Simulation summary

Calculations on F_{O} in Dy2OS2 (No. 62) with DD-RSH-CAM (remark: further charges may be stable; 4f levels left out) yield a (+/0) donor level above the valence band of 3.57 eV and a (+/0) donor level below the conduction band of 0.03 eV.
Calculations on Hf vacancy in orthorhombic-I HfO2 (Pbca) with r2SCAN with HSE06 band edges yield a (3+/+) transition level above the valence band of 0.97 eV, a (3+/+) transition level below the conduction band of 5.00 eV, a (+/0) donor level above the valence band of 1.08 eV, a (+/0) donor level below the conduction band of 4.89 eV, a (0/-) acceptor level above the valence band of 1.41 eV and a (0/-) acceptor level below the conduction band of 4.56 eV.
With DFT-HSE06, we obtain for a Mn substitutional on Y in scheelite-type yttrium vanadate a (4+/+) transition level above the valence band of 0.06 eV, a (4+/+) transition level below the conduction band of 4.34 eV, a (+/0) donor level above the valence band of 0.85 eV, a (+/0) donor level below the conduction band of 3.55 eV, a (0/-) acceptor level above the valence band of 1.48 eV and a (0/-) acceptor level below the conduction band of 2.92 eV.
Calculations on Ni on Zn's site in ZnSb2O4 (P42/mbc) with r2SCAN with HSE06 band edges yield a (+/0) donor level above the valence band of 0.85 eV and a (+/0) donor level below the conduction band of 2.78 eV.
Calculations on Al_{Zr} in zirconium titanate (ZrTiO4) (No. 13) with DFT-HSE06 yield a (+/0) donor level above the valence band of 0.65 eV, a (+/0) donor level below the conduction band of 4.10 eV, a (0/-) acceptor level above the valence band of 0.82 eV and a (0/-) acceptor level below the conduction band of 3.92 eV.
Calculations on V_{Cu} in 2H-copper indium oxide with r2SCAN with HSE06 band edges yield a (0/-) acceptor level above the valence band of 0.10 eV and a (0/-) acceptor level below the conduction band of 1.58 eV.
Calculations on Si_{Sb} in CsSb(PO4)2 (No. 147) with r2SCAN with HSE06 band edges (remark: further charges may be stable) yield a (0/-) acceptor level above the valence band of 2.26 eV and a (0/-) acceptor level below the conduction band of 2.98 eV.
With DFT-HSE06, we obtain for P on Cr's site in MgCrO4 (Cmcm) (remark: further charges may be stable) a (0/-) acceptor level above the valence band of 1.39 eV and a (0/-) acceptor level below the conduction band of 2.39 eV.
Calculations on the C_{O}-Hf_{In} associate in bixbyite diindium trioxide with PBE0 (remark: at or just beyond a band edge in HSE06) yield a (0/-) acceptor level above the valence band of 3.20 eV and a (0/-) acceptor level below the conduction band of 0.10 eV.
Calculations on Ni_{Cu} in monoclinic Cu2SiS3 (site at 0 0.25 0.5, multiplicity 4, Wyckoff letter a) with DFT-HSE06 yield a (+/0) donor level above the valence band of 0.31 eV, a (+/0) donor level below the conduction band of 2.14 eV, a (0/-) acceptor level above the valence band of 2.19 eV and a (0/-) acceptor level below the conduction band of 0.27 eV.
With DFT-HSE06, we obtain for Ga_{Ti} in potassium metatitanate (K2TiO3) (No. 63) a (+/0) donor level above the valence band of 1.18 eV, a (+/0) donor level below the conduction band of 4.01 eV, a (0/-) acceptor level above the valence band of 1.34 eV and a (0/-) acceptor level below the conduction band of 3.85 eV.
Calculations on Al_{Si} in chalcopyrite zinc silicon diarsenide with r2SCAN with HSE06 band edges yield a (0/-) acceptor level above the valence band of 0.03 eV and a (0/-) acceptor level below the conduction band of 1.74 eV.
Calculations on Li_{i} in type-II clathrate germanium with DFT-HSE06 yield a (+/0) donor level above the valence band of 1.40 eV and a (+/0) donor level below the conduction band of 0.02 eV.
With r2SCAN with HSE06 band edges, we obtain for F on Se's site in CdZn4Se4S (Imm2) (site 4d at 0 0.3 0.27) a (+/-) transition level above the valence band of 2.03 eV and a (+/-) transition level below the conduction band of 0.27 eV.
Calculations on Mg_{Y} in La3YO6 (No. 206) with r2SCAN with HSE06 band edges (remark: further charges may be stable) yield a (0/-) acceptor level above the valence band of 1.05 eV and a (0/-) acceptor level below the conduction band of 3.47 eV.
Calculations on Al_{Ti} in anatase titanium(IV) oxide (No. 141) with DFT-HSE06 yield a (0/-) acceptor level above the valence band of 0.74 eV and a (0/-) acceptor level below the conduction band of 2.90 eV.